Computed values

formula & symmetry & functional & remark & energy of mixing from Zr3Ti3Sn2Pb and Zr3Nb3Sn2Pb in the P-62m structure [meV/atom] \\
\hline
Zr3TiNb2Sn2Pb & Amm2 & DFT-LDA & doubtful: it includes the strain energy of another functional's geometry & -13.87 \\